| Crystal | Space group | System | Functional | Remark | ²⁷Al principal hyperfine constant A_ii (smallest in magnitude) [MHz] | Intermediate-magnitude principal value of the ²⁷Al hyperfine tensor [MHz] | Largest-magnitude principal component of A(²⁷Al) [MHz] |
|---|---|---|---|---|---|---|---|
| wurtzite AlN | P6₃mc | Y–vacancy complex (Y_Al–Vac_N), charge -2, spin 1/2, about Cs symmetry, nucleus: Al with 4 N at 1.86 to 1.90 Å, 5.3 Å from the atom with the most spin, mean of 2 alike | HSE | the isotropic part lacks core polarization | 33.9 | 34.1 | 40.4 |
| α-Al₂O₃ | R3̄c | Rh interstitial, charge +2, spin 1/2, about Ci symmetry, nucleus: Al with 6 O at 1.80 to 2.09 Å and 1 Rh at 2.27 Å, 2.27 Å from the atom with the most spin, mean of 2 alike | HSE | the isotropic part lacks core polarization | -9.49 | -11.8 | -12.0 |
| 4H-SiC | - | Al–F complex (Al_Si–F_C), 4H polytype, charge +1, spin 1/2, on the hexagonal site of Si and the quasi-cubic site of C, about Cs symmetry, nucleus: Al with 3 C at 1.93 to 1.95 Å and 1 F at 1.95 Å, part of the defect, 3.43 Å from the atom with the most spin | HSE | this charge is never the stable one; the isotropic part lacks core polarization | 3.38 | 3.68 | 12.9 |
| zircon-type HfSiO₄ | - | Al–Y complex (Al_Si–Y_Hf), charge -1, spin 1/2, about Cs symmetry, nucleus: Al with 4 O at 1.70 to 1.79 Å, part of the defect, 1.79 Å from the atom with the most spin | HSE | the isotropic part lacks core polarization | -20.1 | -24.2 | -25.0 |